Computed values

KMnCl3 in P4/mbm by PET-OMat-S (machine-learned potential) (remark: not the ground state) => Hill-averaged shear modulus G_H 14.48 GPa, E_Hill 37.78 GPa, elastic stiffness coefficient c11 46.47 GPa, elastic stiffness coefficient c12 20.38 GPa, elastic stiffness coefficient c13 25.95 GPa, elastic stiffness coefficient c33 55.28 GPa
FeAl3Si2 in Pbcn, orthorhombic by vdW-DF-C09 (remark: doubtful: it includes the strain energy of another functional's geometry) => formation energy -0.3 eV atom⁻¹
MgZn2WN4(1 0 0) surface in I-42m, tetragonal, d_slab = 7.0 Å by PET-OMat-S (machine-learned potential) => surface energy γ 2.1 J m-2
Mg3Pt12Ge in P4/mmm, tetragonal, substitutional Cd on the Mg site (site 1 of 2), 1 out of 6 by SevenNet-0 (machine-learned potential) => substitution energy 1.7 eV
TaW4Mo(10-10) surface in P-3m1, trigonal, d_slab = 11.7 Å by HSE06 (remark: doubtful: it includes the strain energy of another functional's geometry) => surface energy γ 3.9 J m-2
Y5ScCu4(1 1 0) surface in P4/mmm, tetragonal, d_slab = 7.3 Å by r2SCAN => electron work function 3.1 eV
Cs4TeSSe4 in Cm by PBE0 => computed bandgap 2.6 eV
YNiP2 in I-4m2, tetragonal, substitutional As on the P site, 1 out of 18 by LDA (remark: doubtful: it includes the strain energy of another functional's geometry) => substitution energy 0.5 eV
Ta3VPt4 in Fmm2, orthorhombic by r2SCAN => density of electronic states g(E) within roughly 0.4 eV on either side of the Fermi level 0.579 states/eV per atom, spin polarization ratio near the Fermi energy -19.85 %, highest spin magnetic moment among all atomic sites 1.516 Bohr magnetons, ΔE_mix vs. Pmma VPt and Pmma TaPt -31.65 meV atom⁻¹
ZrTiSiGe in Pm, neutral Zr-on-Ti antisite (7-fold site), 32-atom cell, from the pure elements by r2SCAN => E_form -0.4 eV
TiNb2As in P1, triclinic, neutral Nb vacancy (14-fold site), supercell of 32 atoms by optB88-vdW => density of electronic states g(E) within roughly 0.4 eV on either side of the Fermi level 0.902 states/eV per atom
Hf2Si2TeS in P4mm, tetragonal by PET-OMat-S (machine-learned potential) => ΔE_mix vs. P4/nmm HfSiS and P4/nmm HfSiTe 37.20 meV atom⁻¹
HfZrO(11-20) surface in P3m1, trigonal, d_slab = 8.1 Å by WC => computed bandgap 0.0 eV
InAl3Ga2PAs5 in Cm, monoclinic by GFN1-xTB (tight binding) => polycrystalline longitudinal sound velocity 4.697 km s⁻¹, transverse elastic wave velocity in the polycrystal 2.420 km s⁻¹, elastic Debye temperature θ_D 284.5 K
Ba2Ca2PBiO in I4mm, neutral Ca interstitial, 35-atom cell by r2SCAN (remark: doubtful: the moment doesn't fit the electron count, so bands are partly filled on this k-mesh) => net spin magnetization integrated over the cell 1.5 Bohr magnetons, highest spin magnetic moment among all atomic sites 0.113 Bohr magnetons
MoCoNi2Si5(1 0 0) surface in I-4m2, tetragonal, d_slab = 3.8 Å by vdW-DF2 (remark: doubtful: it includes the strain energy of another functional's geometry) => surface energy γ 1.1 J m-2